According to DFT-LDA, Cd2GaLiS4 in I-42m, no. 121 has an energy of formation of -0.90 eV per atom.